Calculations on TaMoO5 (C2/c, No. 15) with r2SCAN+U yield a quadrupole coupling size (Mo) of 5.05 MHz and a highest NQR line (Mo) of 1.48 MHz.

Calculations on La3ZnAlSe7 (P63, No. 173) with r2SCAN+rVV10 yield a quadrupole coupling size (Zn) of 43.7 MHz, a highest NQR line (Zn) of 13.1 MHz, a field gradient Vzz (Al) of -0.142 ×10²¹ V/m², a field gradient's asymmetry (Al) of 0.00, a quadrupole coupling size (Al) of 0.504 MHz and a highest NQR line (Al) of 0.151 MHz.

With DFT (r2SCAN), we obtain for K3Ba2RuO6 (C2/m, No. 12) a quadrupole coupling size (Ru) of 5.14 MHz and a highest NQR line (Ru) of 1.37 MHz.

With DFT (r2SCAN), we obtain for Pd2CuAl3 (P-3m1, No. 164) a quadrupole coupling size (Cu) of 1.97 MHz and a highest NQR line (Cu) of 0.983 MHz.

With r2SCAN+rVV10, we obtain for Cs2Ag2ZrSe4 (C222, No. 21) a quadrupole coupling size (Zr) of 0.578 MHz, a highest NQR line (Zr) of 0.160 MHz, a field gradient Vzz (Se) of 11.2 ×10²¹ V/m² and a field gradient's asymmetry (Se) of 0.72.

Calculations on BaLaMnO4 (Pnma, No. 62) with r2SCAN+U yield a quadrupole coupling size (La) of 48.5 MHz, a highest NQR line (La) of 10.4 MHz, a field gradient Vzz (Mn) of -3.56 ×10²¹ V/m², a field gradient's asymmetry (Mn) of 0.30, a quadrupole coupling size (Mn) of 28.4 MHz and a highest NQR line (Mn) of 8.38 MHz.

With DFT (r2SCAN), we obtain for Sr2MgPtO6 (R-3, No. 148) a quadrupole coupling size (Mg) of 0.653 MHz, a highest NQR line (Mg) of 0.196 MHz, a field gradient Vzz (O) of 10.3 ×10²¹ V/m², a field gradient's asymmetry (O) of 0.08, a quadrupole coupling size (O) of 6.38 MHz and a highest NQR line (O) of 1.91 MHz.

Calculations on Ba2ScGaS5 (Cmc21, No. 36) with r2SCAN+rVV10 yield a quadrupole coupling size (Ga) of 19.8 MHz and a highest NQR line (Ga) of 10.4 MHz.

With r2SCAN+rVV10, we obtain for LuNb6Cl18 (R-3, No. 148) a quadrupole coupling size (Nb) of 52.9 MHz and a highest NQR line (Nb) of 8.81 MHz.

With DFT (r2SCAN), we obtain for CaMgRh (P-62m, No. 189) a quadrupole coupling size (Mg) of 3.81 MHz and a highest NQR line (Mg) of 1.14 MHz.

Calculations on Cs2MnPu2Se6 (C2/m) with r2SCAN+rVV10 yield a quadrupole coupling size (Mn) of 3.98 MHz and a highest NQR line (Mn) of 1.15 MHz.

With DFT (r2SCAN), we obtain for BaMg4In2 (P42/mnm, No. 136) a quadrupole coupling size (Mg) of 3.39 MHz, a highest NQR line (Mg) of 0.988 MHz, a field gradient Vzz (In) of 5.69 ×10²¹ V/m², a field gradient's asymmetry (In) of 0.39, a quadrupole coupling size (In) of 106 MHz and a highest NQR line (In) of 17.5 MHz.